Relaxed structures from a DFT study of the reaction O-H* + O-Fe(iPr-amd)* → (O)2Fe* + HiPr-amd (later ligand exchange; following O-H* + Fe(iPr-amd)2 → O-Fe(iPr-amd)* + HiPr-amd; the grafted Fe is bonded to one O of the surface; iPr-amd = N,N'-diisopropylacetamidinato) on amorphous SiO2 with 4.1 OH per nm²

They can include metastable forms and reference structures, such as a clean host or a free molecule. Learned potentials proposed many of the starting structures, and made any amorphous part.

A slab (FeH10O60Si29, net moment 4 μB), relaxed in r2SCAN+rVV10 with the first 34 atoms held:
100
Lattice="12.0481 0 0 -0.1842 12.0409 0 0 0 27.5" pbc="T T F"
H 6.495 8.504 6
H 1.397 2.37 6.221
H 5.891 4.253 6.189
H 11.44 11.547 6.236
O 0.269 11.59 6.618
O 0.771 2.226 6.933
O 8.161 3.645 7.092
H 10.634 4.226 7.212
Si 6.606 3.958 7.436
Si 6.571 8.685 7.449
Si 0.771 0.764 7.654
O 7.192 10.182 7.744
H 2.94 4.14 7.884
Si 9.444 3.98 8.027
O 5.941 2.668 8.148
O 7.549 7.546 8.092
O 5.076 8.57 8.086
O 2.237 0.405 8.21
O 6.488 5.182 8.481
O 9.145 0.083 8.704
O 11.695 0.874 8.784
O 9.067 5.368 8.81
O 3.884 10.753 8.875
O 9.703 2.679 8.951
Si 7.654 6.183 8.968
Si 7.948 10.878 9
Si 3.326 0.06 9.346
Si 10.2 1.178 9.301
Si 4.285 9.267 9.312
O 8.806 9.659 9.647
O 2.968 8.441 9.835
O 6.863 11.426 10.101
O 5.329 9.28 10.562
O 2.308 11.819 10.685
Si 3.006 4.292 9.331
O 3.004 5.887 9.478
O 4.474 1.166 9.665
Si 5.363 2.523 9.669
O 4.378 3.75 9.985
O 1.806 3.563 10.147
O 7.314 6.401 10.538
Si 2.843 7.024 10.584
O 6.528 2.675 10.805
O 10.389 1.103 10.897
Si 9.19 9.475 11.219
O 1.406 6.787 11.293
O 10.694 9.936 11.509
O 11.741 3.285 11.575
O 4.121 7.053 11.597
Si 1.309 3.295 11.669
O 8.986 7.96 11.703
Si 7.125 11.527 11.709
O 9.074 3.208 11.776
O 8.027 0.898 11.892
Si 10.469 2.363 11.913
Si 4.958 8.418 11.919
Si 7.637 2.451 11.968
Si 7.642 7.092 11.952
Si 1.997 0.261 12.137
O 8.183 10.381 12.109
O 1.93 1.89 12.226
O 0.334 11.722 12.324
O 6.409 8.016 12.474
O 1.729 4.551 12.629
Si 1.184 6.088 12.75
Si 11.502 10.469 12.797
O 5.917 11.487 12.797
O 4.033 9.298 12.899
O 7.912 6.102 13.2
O 11.716 6.115 13.322
O 0.312 9.22 13.34
O 2.718 11.596 13.282
O 10.726 1.784 13.4
O 7.182 2.696 13.504
O 2.009 7.095 13.736
O 10.521 11.106 13.937
Si 3.361 10.283 13.994
Si 10.333 0.581 14.401
Si 1.202 8.354 14.4
O 8.724 0.615 14.528
Si 5.928 11.429 14.456
Si 8.206 6.676 14.706
O 9.726 7.208 14.748
Si 7.61 1.798 14.825
Si 11.178 6.468 14.848
H 7.961 10.642 14.76
O 2.308 9.432 14.907
O 7.059 10.355 14.945
O 4.524 10.831 14.962
O 6.308 0.857 15.115
H 7.061 8.645 15.073
O 7.128 7.692 15.281
O 0.165 7.628 15.426
O 11.017 5.128 15.704
O 8.129 5.371 15.725
O 11.082 0.99 15.782
H 7.299 4.881 15.775
Fe 9.615 3.948 15.884
O 8.201 2.735 15.963
H 11.076 0.375 16.517
